Calculated properties

[DFT (PBEsol)] Al₂Cu (No. 140), site-exchange disorder, long-range order parameter S = -0.01, with 1 fully ordered and 0 fully disordered (remark: the lattice partly rebuilt itself on relaxing; a cell changed shape, which a film might not allow): RMS atomic displacement from lattice sites = 1.09 Å, largest principal strain against the perfect crystal at equal volume (in any cell, uncertain by up to 2 points) = 7.6 %